First-principles data

According to HSE06 hybrid DFT, tetragonal ZnTi₂Sb₃ in P4̄m2 has a DOS within ~0.2 eV of EF of 0.447 states/eV per atom.